Within r2SCAN, an N vacancy with added H and F near the interface of Al2O3 on GaN(0001) (1.5 Å into the GaN from interface 1, the Ga face, (0001), of GaN against Al2O3) (remark: one site in one model; the defect moves or rebonds away from this site; includes a wider rearrangement of the stack; a lower state of another sort isn't counted; its depth differs with its charge; not checked against measurements) is found to have a binding energy (positive if bound) relative to free H and F atoms, charge +3 before and after of 6.90 eV and a binding energy (positive if bound) relative to a free H atom and a free F atom (Fermi level at the VBM of GaN) of 6.90 eV.